[rSCAN] BeBrCl in Ima2 (remark: doubtful: it includes the strain energy of another functional's geometry): energy of mixing from BeCl2 and BeBr2 in the Ibam structure = 1.955 meV/atom